{"formula": "IrAg2CuAl4", "sg": "P3m1", "xc": "r2SCAN+rVV10+SOC", "density of states within about 0.2 eV of the Fermi level [states/eV per atom]": 0.224}
{"formula": "V5Pd", "sg": "Cmmm, No. 65", "case": "at 1.5 GPa", "xc": "HSE06", "density of states within about 0.2 eV of the Fermi level [states/eV per atom]": 0.594}